| Crystal | Symmetry | Theory | Computed band gap [eV] | measured |
|---|---|---|---|---|
| tetragonal Ag2ZnSiS4 | No. 82 | DD-r2SCANH with spin-orbit coupling | 3.26 | Ag2ZnSiS4 (Pc): optical gap 3.28 eV |